hybrid DFT (HSE06) predicts that Zr substituting for Ag (site 1 of 2) in Ag3PS4 (Pmn21) (1 in 12) has an energy of substitution of -0.79 eV.
HISS predicts that monoclinic Pt16Sn2W9 (C2, no. 5) (far configuration) (remark: doubtful: it includes the strain energy of another functional's geometry) has a pair interaction energy (negative = attractive) of 0.314 eV.
r2SCAN+SOC gives Cd substituting for Au (Cd_Au) (6-fold site) in monoclinic SnAu9Ca2 (C2/m, no. 12) (substituted fraction x = 1/27) (remark: doubtful: it includes the strain energy of another functional's geometry) an energy of substitution of 0.00 eV.
DFT (r2SCAN) gives the neutral Al vacancy (V_Al) (4-fold site) in triclinic AlGa3N2P2 (P1, no. 1) (32-atom host supercell, chemical potentials taken from the elemental phases) a formation enthalpy of 2.69 eV.
HSE12 gives the (11-20) surface of Zr4SiC2P (P-6m2) (8.4 Å film) (remark: doubtful: it includes the strain energy of another functional's geometry) an E_surf of 2.08 J m⁻².
DFT (r2SCAN) gives Al substituting for B (Al_B) (9-fold site) in monoclinic Pd5Ba2B4 (C2/m, no. 12) (substituted fraction x = 1/12) an a of 10.56 Å, a cell parameter along the b axis of 5.658 Å, a c-axis lattice parameter of 7.767 Å, a mean dopant-site bond length (CN = 2) of 2.119 Å and a relative change in volume per atom of 2.734 %.
TM gives tetragonal AgTiZr (P4/nmm, no. 129) a DOS within ~0.2 eV of E_F of 0.826 states/eV per atom.
PET-MAD-S 1.6 (machine-learned potential) gives tetragonal MoVTa4 (P4/mmm, no. 123) a second-order elastic constant C44 of 63.40 GPa, a polycrystalline Poisson's ratio ν (Hill average) of 0.321, an isotropic aggregate V_P of 4.167 km/s, a v_t (polycrystal) of 2.140 km/s and a θ_D from the mean sound velocity of 277.5 K.
hybrid DFT (HSE06) gives a slab model of the (0001) surface of NiLi2O2 (slab thickness of about 10 Å) a net spin moment of 0.40 μ_B/atom.
DFT (r2SCAN) gives Sn substituting for Al (Sn_Al) in cubic AlY3N (Pm-3m, no. 221) (substituted fraction x = 1/8) an a of 4.771 Å, a mean dopant-site bond length (CN = 12) of 3.402 Å and a relative change in volume per atom of 0.100 %.
optB88-vdW predicts that Ag substituting for Pt (Ag_Pt) in hexagonal In2Pt3 (P63/mmc, no. 194) (substituted fraction x = 1/24) has a DOS within ~0.4 eV of E_F of 0.232 states/eV per atom.
DFT (PBEsol) gives the orthorhombic Ti5C4O (001) surface (Immm, no. 71) (7.6-Å-thick slab) a DOS within ~0.2 eV of E_F of 0.264 states/eV per atom.